Calculated properties

* rhombohedral SrY2Al2Ge2Te3 (space group R3m, rhombohedral): r²SCAN+rVV10 heat of formation -1.05 eV per atom
* Ca2SnS4 (space group Cmmm): r²SCAN+rVV10 D_calc 3.12 g cm⁻³, energy relative to competing phases 30 meV/atom, E_coh 4.48 eV per atom; vs measured: Ca2SnS4 (orthorhombic, Pnma): density = 2.9256 g/cm³ (calculated from X-ray cell)
* monoclinic RbBa2Pt8 (space group Cm, monoclinic), (111) facet: r2SCAN meta-GGA surface energy γ 1.09 J/m2
* MnU2N3 (space group Immm): r2SCAN meta-GGA heat of formation -1.39 eV per atom